DFT results

| formula | space group | functional | result |
|---|---|---|---|
| Ba3MgTe2O9 | P-3m1 | r2SCAN | 5d-projected local density of states at the Fermi level per eV per barium atom 0.00; 5s-projected local density of states at the Fermi level per eV per tellurium atom 0.020; 5p-projected local density of states at the Fermi level per eV per tellurium atom 0.006; 2p-projected local density of states at the Fermi level per eV per oxygen atom 0.009 |
| cubic BiPtS | P2_13 | r2SCAN | 6s-projected local density of states at the Fermi level per eV per bismuth atom 0.10; 6p-projected local density of states at the Fermi level per eV per bismuth atom 0.17; 5d-projected local density of states at the Fermi level per eV per platinum atom 0.60; 3p-projected local density of states at the Fermi level per eV per sulfur atom 0.45 |
| Ca3Mg2Rh | C2/c | r2SCAN | 3d-projected local density of states at the Fermi level per eV per calcium atom 0.56; 4d-projected local density of states at the Fermi level per eV per rhodium atom 0.32 |
| monoclinic SrZn3Sn2 | C2/m | r2SCAN | 4d-projected local density of states at the Fermi level per eV per strontium atom 0.28; 3d-projected local density of states at the Fermi level per eV per zinc atom 0.006; 5s-projected local density of states at the Fermi level per eV per tin atom 0.041; 5p-projected local density of states at the Fermi level per eV per tin atom 0.30 |
| Sc5Rh4Zn | P4/mmm | r2SCAN | 3d-projected local density of states at the Fermi level per eV per scandium atom 0.32; 4d-projected local density of states at the Fermi level per eV per rhodium atom 0.21; 3d-projected local density of states at the Fermi level per eV per zinc atom 0.011 |
| CoSbTe3 | Pnma | r²SCAN+rVV10 | 3d-projected local density of states at the Fermi level per eV per cobalt atom 0.064; 5s-projected local density of states at the Fermi level per eV per antimony atom 0.001; 5p-projected local density of states at the Fermi level per eV per antimony atom 0.034; 5s-projected local density of states at the Fermi level per eV per tellurium atom 0.003; 5p-projected local density of states at the Fermi level per eV per tellurium atom 0.017 |
| Pd7GeP2 | I4/mmm | r2SCAN | 4d-projected local density of states at the Fermi level per eV per palladium atom 0.42; 4s-projected local density of states at the Fermi level per eV per germanium atom 0.11; 4p-projected local density of states at the Fermi level per eV per germanium atom 0.53; 3p-projected local density of states at the Fermi level per eV per phosphorus atom 0.58 |
| tetragonal Cu8SnS8 | P-4m2 | r2SCAN | 3d-projected local density of states at the Fermi level per eV per copper atom 0.63; 5s-projected local density of states at the Fermi level per eV per tin atom 0.019; 5p-projected local density of states at the Fermi level per eV per tin atom 0.057; 3p-projected local density of states at the Fermi level per eV per sulfur atom 0.70 |
| orthorhombic La2GeSi | Amm2 | r2SCAN | 5d-projected local density of states at the Fermi level per eV per lanthanum atom 0.66; 4f-projected local density of states at the Fermi level per eV per lanthanum atom 0.078; 4s-projected local density of states at the Fermi level per eV per germanium atom 0.025; 4p-projected local density of states at the Fermi level per eV per germanium atom 0.18; 3p-projected local density of states at the Fermi level per eV per silicon atom 0.18 |
| orthorhombic Sc2Si3 | Fdd2 | r2SCAN | 3d-projected local density of states at the Fermi level per eV per scandium atom 0.46; 3p-projected local density of states at the Fermi level per eV per silicon atom 0.16 |
| orthorhombic Sr3Pd3Si2 | Pnma | r2SCAN | 4d-projected local density of states at the Fermi level per eV per strontium atom 0.38; 4d-projected local density of states at the Fermi level per eV per palladium atom 0.15; 3p-projected local density of states at the Fermi level per eV per silicon atom 0.44 |
| rhombohedral Y3Ni2 | R-3 | r2SCAN | 4d-projected local density of states at the Fermi level per eV per yttrium atom 1.16; 3d-projected local density of states at the Fermi level per eV per nickel atom 0.39 |
| tetragonal CeRh2P2 | P4/nmm | r2SCAN | 5d-projected local density of states at the Fermi level per eV per cerium atom 0.22; 4f-projected local density of states at the Fermi level per eV per cerium atom 1.52; 4d-projected local density of states at the Fermi level per eV per rhodium atom 0.36; 3p-projected local density of states at the Fermi level per eV per phosphorus atom 0.18 |
| monoclinic V2Ni8Pt | C2/m | r2SCAN | 3d-projected local density of states at the Fermi level per eV per vanadium atom 1.02; 3d-projected local density of states at the Fermi level per eV per nickel atom 0.88; 5d-projected local density of states at the Fermi level per eV per platinum atom 0.43 |
| orthorhombic SrRhPtAl5 | Imm2 | r2SCAN | 4d-projected local density of states at the Fermi level per eV per strontium atom 0.36; 4d-projected local density of states at the Fermi level per eV per rhodium atom 0.42; 5d-projected local density of states at the Fermi level per eV per platinum atom 0.20; 3p-projected local density of states at the Fermi level per eV per aluminum atom 0.35 |
| tetragonal Mn3ZnGa2 | P4/mmm | r2SCAN | 3d-projected local density of states at the Fermi level per eV per manganese atom 0.59; 3d-projected local density of states at the Fermi level per eV per zinc atom 0.012; 4s-projected local density of states at the Fermi level per eV per gallium atom 0.014; 4p-projected local density of states at the Fermi level per eV per gallium atom 0.22 |
| ErPdSn | P-62m | r2SCAN | 5d-projected local density of states at the Fermi level per eV per erbium atom 0.39; 4d-projected local density of states at the Fermi level per eV per palladium atom 0.13; 5s-projected local density of states at the Fermi level per eV per tin atom 0.034; 5p-projected local density of states at the Fermi level per eV per tin atom 0.25 |
| tetragonal Y4Mg3Ir | P4/mmm | r2SCAN | 4d-projected local density of states at the Fermi level per eV per yttrium atom 1.05; 5d-projected local density of states at the Fermi level per eV per iridium atom 0.49 |
| tetragonal Sr2Pd4InSb3 | P-4m2 | r2SCAN | 4d-projected local density of states at the Fermi level per eV per strontium atom 0.46; 4d-projected local density of states at the Fermi level per eV per palladium atom 0.34; 5s-projected local density of states at the Fermi level per eV per indium atom 0.13; 5p-projected local density of states at the Fermi level per eV per indium atom 0.50; 5s-projected local density of states at the Fermi level per eV per antimony atom 0.062; 5p-projected local density of states at the Fermi level per eV per antimony atom 0.57 |
| monoclinic NbSb2 | C2/m | r2SCAN | 4d-projected local density of states at the Fermi level per eV per niobium atom 0.25; 5s-projected local density of states at the Fermi level per eV per antimony atom 0.006; 5p-projected local density of states at the Fermi level per eV per antimony atom 0.047 |
| tetragonal Mg2VCo5B2 | P4/mbm | r2SCAN | 3d-projected local density of states at the Fermi level per eV per vanadium atom 0.22; 3d-projected local density of states at the Fermi level per eV per cobalt atom 0.32; 2p-projected local density of states at the Fermi level per eV per boron atom 0.14 |
| rhombohedral Ag6TcF12 | R-3 | r2SCAN | 4d-projected local density of states at the Fermi level per eV per silver atom 0.80; 4d-projected local density of states at the Fermi level per eV per technetium atom 0.29; 2p-projected local density of states at the Fermi level per eV per fluorine atom 0.18 |
| rhombohedral CuAg7 | R-3m | r2SCAN | 3d-projected local density of states at the Fermi level per eV per copper atom 0.087; 4d-projected local density of states at the Fermi level per eV per silver atom 0.038 |
| orthorhombic ScPTe | Pnma | r2SCAN | 3d-projected local density of states at the Fermi level per eV per scandium atom 0.044; 3p-projected local density of states at the Fermi level per eV per phosphorus atom 0.054; 5s-projected local density of states at the Fermi level per eV per tellurium atom 0.004; 5p-projected local density of states at the Fermi level per eV per tellurium atom 0.034 |